Computed values

- amorphous gallium zinc oxide with an atomic Ga:Zn ratio of 1:5, O vacancy (charge +1; the missing O was bonded to 5 Zn; nearest metals Zn at 2.2 Å, Zn at 2.2 Å, Zn at 2.3 Å, Zn at 2.4 Å and Zn at 2.7 Å): r2SCAN meta-GGA (remark: not checked against measurements; a learned potential made the glass; it may ionize in a larger cell; this form is never the stable one in HSE06) In, Ga and H hyperfine-induced ESR width (SD of the full spectrum about its centre) 2.3 mT, standard deviation of the full EPR spectrum due to In, Ga and H hyperfine splittings excluding the largest-contributing nucleus 1.3 mT, spin delocalization (participation ratio, fraction of the ~150-atom cell) 0.087
- amorphous InGaZnO4 cooled from the melt at 270 K/ps, hydroxyl's O at interstitial H (charge +1): r2SCAN with half a core hole (remark: such values missed their lab check; a learned potential made the glass; some sites include a lasting rearrangement of the glass) centroid of the O K-edge X-ray absorption spectrum from 528 to 548 eV, broadened by 1 eV, aligned to the experimental peak of ZnO and averaged over the 3 O sites coordinated by 1 In and 1 Ga 540.23 eV, center of gravity of the O K-edge absorption from 528 to 548 eV (mean of the 3 sites coordinated to 1 In, 1 Ga and 1 Zn, with 1 eV broadening, energy scale calibrated to the measured ZnO peak) 540.23 eV, O K-edge XAS onset shift vs. the same atom without the defect (mean of 16 sites) 2.07 eV, O K-edge absorption onset shift relative to the same atom without the defect, minimum over 16 sites 1.48 eV, defect-induced shift of the O K-edge XAS onset for the same atom (highest of 16 sites) 2.87 eV, variability (1 SD) of the O K-edge absorption threshold shift across 16 sites 0.44 eV
- the gas-phase reaction Hacac → CH3C(O)CHCCH2 + H2O, Hacac: acetylacetone (enol): r2SCAN+rVV10//PBE0-D3(BJ) (remark: not checked against measurements) heat of reaction, ΔH, at 298 K 188.1 kJ/mol
- gaseous W(O)H2, name: dihydridooxotungsten: binary-encounter-Bethe (BEB) theory on Hartree-Fock orbitals with an ωB97M-V threshold (remark: not checked against measurements; Hartree-Fock's electronic state may differ from DFT's) ionization rate constant Kiz for Maxwellian electrons at Te = 2 eV 1.5e-16 m³/s, ionization rate constant Kiz for Maxwellian electrons at Te = 3 eV 1.3e-15 m³/s, ionization rate constant Kiz for Maxwellian electrons at Te = 5 eV 9.2e-15 m³/s, ionization rate constant Kiz for Maxwellian electrons at Te = 10 eV 4.8e-14 m³/s
- Ag (Fm-3m), interstitial C at the intrinsic stacking fault on (111): PBEsol on rescaled r2SCAN geometries (VASP) (remark: not checked against measurements) minimum segregation energy over the fault sites (E_seg < 0 when bound) -0.206 eV
- W_Ir at the Σ3 (112)[1-10] STGB in CsCl-type IrAl, one solute per 0.88 nm² of boundary area: r2SCAN meta-GGA (remark: not checked against measurements) Rice-Wang change in work of separation per solute atom, solute left in its as-cleaved position (negative if embrittling) 0.82 eV, change in work of separation per unit area (solute left in its as-cleaved position) 0.15 J/m², surface binding energy of the solute with respect to a substitutional site in bulk IrAl, solute left in place on cleavage, negative for binding 0.57 eV
- superlattice of alternating (111) layers of perovskite SrTiO3 and SrZrO3, stress-free P21/c phase, 1/1 cation-plane repeat, referred to the pseudocubic cell with a ≤ b ≤ c: GGA-PBEsol (remark: not checked against measurements) lattice constant a 3.985 Å, b lattice parameter 3.996 Å, c lattice parameter 3.996 Å, V per formula unit 63.63 Å3, mean interoctahedral B–X–B bond angle 161.8 deg, largest deviation of α, β or γ from 90° 0.1 deg
- thermal ALD cycle Ni(CH2CHCH2)2 → purge → Al(CH3)3 → purge → H2 → purge for NiAl on the Al/Ni-terminated (110) surface of NiAl, doses: 10 Pa for 2 s then 100 Pa for 10 s then 100 Pa for 10 s, with 5 s purges: a mean-field microkinetic model on rev-vdW-DF2 (worse than guessing on published processes) (remark: this model missed its lab check; growth from the precursor alone may be false; the model has no sink for the precursor's carbon, so any that stays limits growth; no growth of NiAl, with solid C favoured; that may be false, as this functional puts deposition too far uphill; not yet steady) net Al GPC at 100 °C 0.013 atoms/nm², net Ni GPC at 100 °C 0.090 atoms/nm²
- gas-phase reaction GeH4 + NH3 → GeH3(NH2) + H2: transition-state theory on ωB97M(2)//PBE0-D3(BJ) (remark: not checked against measurements; the barrier from the reactants' complex may be much higher) common logarithm of the pseudo-unimolecular rate constant in s⁻¹ at 200 °C with the co-reactant at 100 Pa -20.7, common logarithm of the pseudo-unimolecular rate constant in s⁻¹ at 300 °C with the co-reactant at 100 Pa -16.4, common logarithm of the pseudo-unimolecular rate constant in s⁻¹ at 400 °C with the co-reactant at 100 Pa -13.3
- reaction IrCl(CO)3(g) + 1/4 Si2H6(g) → Ir(s) + 1/2 SiCl2(g) + 3 CO(g) + 3/4 H2(g): ωB97M(2) with measured sublimation enthalpies (remark: the same calculation in ωB97M-V missed its lab check) 298 K reaction enthalpy 1.73 eV
- reactant complex (RC) of HfI4(g) + Si(NH2)4(g) → Hf(NHSi(NH2)3)I3(g) + HI(g), singlet; second reactant: a molecular model of an amino group; surface modeled: silicon nitride: ωB97X-D3(BJ) r(Hf–I) of the scissile bond 2.78 Å, Mayer bond order for the hafnium–iodine bond that undergoes cleavage in the reaction 0.99, r(H–N) of the scissile bond 1.01 Å, Mayer bond order for the hydrogen–nitrogen bond that undergoes cleavage in the reaction 0.91, distance between the Hf and N atoms that become bonded in the reaction 2.36 Å, bond order (Mayer) of the Hf–N bond formed on going from reactants to products 0.46
- gas-phase reaction IrH(PF3)4 + NH3 → Ir(NH2)(PF3)4 + H2: r2SCAN-D4//PBE0-D3(BJ) (remark: not checked against measurements; a lower saddle may have been missed; the barrier from the reactants' complex may be much higher) apparent enthalpy barrier of the single step at 298 K, relative to infinitely separated reactants 327.3 kJ/mol
- bare W(110), MoCl5 adsorbed on a full inhibitor layer of acetylacetone (enol) (bound by Hacac → C5H7O2* + ½ H2; 2.7 per nm²), 1.48 nm² cell: r2SCAN+rVV10 (remark: the inhibitors move aside, over an unknown barrier) nearest-neighbour distance from the molecule's Cl to surface W 2.41 Å, nearest-neighbour distance from the molecule's Mo to surface W 2.75 Å, Δz of the precursor's Mo from the undisturbed layer's top heavy atom, positive above it -1.0 Å, sum of the Bader net atomic charges over the adsorbed molecule -1.67 e
- In2O3 (Ia-3) with Ta on 3.12% of the In sites (9.5×10²⁰ cm⁻³), periodic array of neutral dopants, site beside 6 O, at the undoped r2SCAN lattice, site symmetry 2, no spin-orbit coupling: LAK on r2SCAN geometries (remark: the same calculation in HSE06 missed its lab check; another form is close in energy, and other methods may prefer it) calculated carrier-induced bandgap shift at matched electron density (undoped host, uniform neutralising background) -0.015 eV, increase in the absorption threshold energy on adding the same number of electrons to the undoped host in jellium 1.671 eV, optical mass m_opt with the donors replaced by host atoms and jellium at the same free-electron count 0.462 mₑ, unscreened plasma frequency of the undoped host with the same number of electrons in a jellium background 2.39 eV
- polar orthorhombic (Pca21) Hf0.5Zr0.5O2 with Ba on 3.12% of the cation sites and compensating vacancies on 1.56% of the O sites, (001) film at +1% biaxial strain, one quasi-random Zr16Hf15BaO63 cell: GGA-PBEsol (remark: not checked against measurements) orientationally averaged static dielectric constant, clamped cell 25.9, static relative permittivity εr along the film normal at constant strain 26.7, average ion-clamped dielectric constant ε∞ 5.30, static k value along the long a-axis at fixed strain 22.7, static dielectric constant along b at fixed strain 28.2, static dielectric constant along the polar c axis at fixed strain 26.7
- the gas-phase ion-pair formation e⁻ + HfMeF → HfMe⁺ + F⁻ + e⁻: B2GP-PLYP-D3(BJ)//ωB97X-D3(BJ) (remark: not checked against measurements; the spin-orbit correction may lower a closed shell slightly too much) minimum energy thermochemically required for the reaction at 0 K 9.86 eV
- MoO2I/Mo(321) adsorption system: rev-vdW-DF2 (remark: some starts fell apart, so it may be short-lived) shortest adsorbate-surface Mo-Mo bond length 2.47 Å, nearest-neighbour I_ads–Mo_surf distance 2.89 Å, nearest-neighbour O_ads–Mo_surf distance 2.02 Å, Mo–I bond distance in the adsorbate 3.03 Å, longest Mo-O bond length in the adsorbate 2.05 Å
- Ga in place of one Co atom in the top plane of the ferromagnetic Co(0001) surface: RPBE on rescaled rev-vdW-DF2 geometries (remark: the same calculation in rev-vdW-DF2 missed its lab check on pure metals) substitution energy ΔE_sub (Ga source: GaH3 gas minus 3/2 H2, Co sink: bulk ferromagnetic Co) -2.23 eV, ΔE_seg (this site minus the equivalent site at 4.0 Å depth) -0.81 eV
- gas-phase reaction WO2HI → WO2 + HI: transition-state theory on PBE0-D3(BJ) (remark: not checked against measurements; the saddle lies below the separated products) common logarithm of the unimolecular rate coefficient in the high-pressure limit (s⁻¹), 200 °C -24.1, common logarithm of the unimolecular rate coefficient in the high-pressure limit (s⁻¹), 300 °C -17.0, common logarithm of the unimolecular rate coefficient in the high-pressure limit (s⁻¹), 400 °C -12.0
- amorphous 10:1:1 indium-gallium-zinc oxide, O atom (neighbours Ga at 1.85 Å (which has 5 O), In at 2.13 Å (5 O), In at 2.20 Å (5 O), In at 2.21 Å (6 O); 2.43 Å from the defect) at interstitial H (charge -1; as H on metal; nearest metals In at 2.0 Å, In at 2.0 Å, In at 2.5 Å, In at 3.0 Å and Zn at 3.1 Å): r2SCAN meta-GGA (remark: not checked against measurements; a learned potential made the glass; usually not the lowest form at this charge; without the cell's charged background, about 0.2 eV higher per unit of positive charge; with the core hole its sign may differ) O 1s XPS binding energy shift (initial-state approximation) referenced to the mean of all O sites in the defect-free film -0.20 eV, initial-state O 1s core-level binding energy shift relative to the same atom in the defect-free structure -0.42 eV
- gaseous Sn(iBu)4: PBE0-D3(BJ) electric dipole moment 0.16 D, highest occupied molecular orbital (HOMO) energy -7.00 eV, calculated HOMO–LUMO gap 6.70 eV, ZPE 1275.5 kJ/mol, standard molar entropy at 298 K 703 J/(mol K), harmonic wavenumber of the strongest infrared band 3114 cm-1
- 4H-CSi, pair made of B on the C site and a C vacancy defect, 4H polytype, charge -1, on the C site with 4 Si at 1.89 Å, atom: B with 4 Si at 1.92 to 1.99 Å, part of the defect: PBEsol ΔSCF on r2SCAN geometries (remark: such values missed their lab check, which had only other elements) B 1s BE shift referenced to the boron-on-silicon defect with charge -1 -3.14 eV
- bare Cu(111), bis(ethylcyclopentadienyl)ruthenium adsorbed on a full inhibitor layer of trichloro(propyl)silane (bound by Si(nPr)Cl3 → SiC3H7Cl2* + Cl*; 2.0 per nm²), less one molecule per cell,, 1.48 nm² cell: r2SCAN+rVV10 nearest-neighbour distance from the molecule's C to surface Cu 2.61 Å, Δz of the precursor's Ru from the undisturbed layer's top heavy atom, positive above it 0.3 Å, sum of the Bader net atomic charges over the adsorbed molecule 0.07 e
- otherwise H-covered AlN(0001)-2×2 with N adatoms, reaction NH2* + H* → NH3(g) (recombinative desorption) at an adatom and the nearest rest atom (N-H and Al-NH2), calculated in a cell of 1.00 square nanometers: transition-state theory on rev-vdW-DF2//r2SCAN+rVV10 (remark: r2SCAN+rVV10 missed its lab check on barriers; the products lie above the transition state) decadic logarithm of the unimolecular rate constant in s⁻¹ for barrier crossing at 1100 °C 5.6, decadic logarithm of the unimolecular rate constant in s⁻¹ for barrier crossing at 1350 °C 6.6, decadic logarithm of the unimolecular rate constant in s⁻¹ for barrier crossing at 1600 °C 7.4